First-principles data

compound & symmetry & theory & result \\
\hline
K$_2$Li$_2$TiS$_4$ & P4$_2$/mcm & r2SCAN & hole mass (in the ab plane) 1.5 m_e; hole mass (along c) 1.0 m_e \\
YIn$_2$AlSe$_6$ & C2/c & r2SCAN+rVV10 & hole mass (along [10−1]) 0.42 m_e; hole mass (at 22° from the normal to the ab plane) 1.0 m_e; hole mass (along b) 2.2 m_e \\
TiVO$_3$ & R-3 & r2SCAN+U & hole mass (in the ab plane) 5.0 m_e; hole mass (along c) 2.7 m_e \\
KLiSr2Cl6 & R3 & r2SCAN+rVV10 & hole mass (in the ab plane) 18 m_e; hole mass (along c) 9.3 m_e \\